CrGa$_{4}$ (No. 229) was studied in r²SCAN, where its shear modulus equals 74 GPa and its Young's modulus equals 178 GPa.

rutile chromium(IV) oxide was studied in GGA-PBE, where its shear modulus equals 118 GPa and its Young's modulus equals 302 GPa.

NaSr2Ni3 (P63/mmc) was studied in r²SCAN, where its shear modulus equals 13 GPa and its Young's modulus equals 34 GPa.

Within r2SCAN+rVV10, Na2B3O (Cmcm) is found to have a shear modulus of 29 GPa and a Young's modulus of 76 GPa.

Within r²SCAN, K2CdSn (P63/mmc) is found to have a shear modulus of 12 GPa and a Young's modulus of 28 GPa.

Within GGA-PBE, V3HO3 (Pm-3m) is found to have a shear modulus of 153 GPa and a Young's modulus of 384 GPa.

Within r²SCAN, BaAlReO6 (P312) (no spin) is found to have a shear modulus of 42 GPa and a Young's modulus of 111 GPa.

Within r²SCAN, BaReO2N (P4/mmm) (no spin) is found to have a shear modulus of 116 GPa and a Young's modulus of 295 GPa.

Within r²SCAN, MnCuGe (Cmcm) is found to have a shear modulus of 44 GPa and a Young's modulus of 114 GPa.

Within r2SCAN+rVV10, Ba$_{4}$Mo$_{9}$S$_{22}$ (No. 2) is found to have a shear modulus of 20 GPa and a Young's modulus of 53 GPa.

Within r²SCAN, PdTeI (P42/mmc) is found to have a shear modulus of 16 GPa and a Young's modulus of 40 GPa.

Ta$_{4}$GeAs$_{3}$ (No. 25) was studied in r²SCAN, where its shear modulus equals 97 GPa and its Young's modulus equals 247 GPa.

Within r²SCAN, Li$_{3}$Lu$_{3}$Sn$_{2}$Ge (No. 189) (spin-unpolarized) is found to have a shear modulus of 45 GPa and a Young's modulus of 108 GPa.

Within r²SCAN, WMnB (No. 62) is found to have a shear modulus of 204 GPa and a Young's modulus of 502 GPa.

Eu$_{2}$AlTaO$_{6}$ (No. 225) was studied in r²SCAN, where its shear modulus equals 113 GPa and its Young's modulus equals 285 GPa.

Within r²SCAN, L12 Pt$_{3}$Sn is found to have a shear modulus of 64 GPa and a Young's modulus of 176 GPa.

Within GGA-PBE, LuPt$_{2}$In (No. 225) is found to have a shear modulus of 28.8 GPa and a Young's modulus of 80 GPa.

Within r²SCAN, HfCo$_{2}$Si$_{2}$ (No. 139) is found to have a shear modulus of 123 GPa and a Young's modulus of 308 GPa.

Li$_{3}$Ge$_{2}$Si$_{4}$N$_{9}$ (No. 1) was studied in r²SCAN, where its shear modulus equals 116 GPa and its Young's modulus equals 279 GPa.

Within r2SCAN+rVV10, TlAuF$_{4}$ (No. 140) is found to have a shear modulus of 8 GPa and a Young's modulus of 21 GPa.

TiNiCuIn (No. 216) was studied in r²SCAN, where its shear modulus equals 52 GPa and its Young's modulus equals 140 GPa.

GdPtZn2Ga2 (Cmcm) was studied in r2SCAN+rVV10, where its shear modulus equals 47.9 GPa and its Young's modulus equals 124 GPa.

Within GGA-PBE, holmium diboride (HoB$_{2}$) (No. 191) is found to have a shear modulus of 157.7 GPa and a Young's modulus of 361 GPa.

RbY(CO$_{3}$)$_{2}$ (No. 166) was studied in r²SCAN, where its shear modulus equals 20 GPa and its Young's modulus equals 53 GPa.

Ti$_{2}$Nb$_{4}$Al$_{4}$C$_{9}$ (No. 166) was studied in r²SCAN, where its shear modulus equals 164 GPa and its Young's modulus equals 400 GPa.

LiCo$_{2}$Ge (No. 225) was studied in r²SCAN, where its shear modulus equals 111 GPa and its Young's modulus equals 275 GPa.

PrPt2B (P6222) was studied in GGA-PBE, where its shear modulus equals 42.1 GPa and its Young's modulus equals 115 GPa.

Within GGA-PBE, titanium trialuminide (TiAl$_{3}$) (No. 194) is found to have a shear modulus of 65 GPa and a Young's modulus of 161 GPa. In the lab, TiAl3 (tI8, I4/mmm) shows a shear modulus of 93 GPa (polycrystal, average of single-crystal constants). In the lab, TiAl3 (I4/mmm) shows a Young's modulus of 215 GPa.

Within GGA-PBE, SmRu$_{2}$ (No. 191) is found to have a shear modulus of 32.3 GPa and a Young's modulus of 89 GPa.

KNb4O5F (P4/mmm) was studied in GGA-PBE, where its shear modulus equals 87 GPa and its Young's modulus equals 217 GPa.

Mg2HgAs2 (P3m1) was studied in r2SCAN+rVV10, where its shear modulus equals 23 GPa and its Young's modulus equals 61 GPa.

Within r²SCAN, Ca$_{2}$EuUN$_{4}$ (No. 139) is found to have a shear modulus of 81 GPa and a Young's modulus of 200 GPa.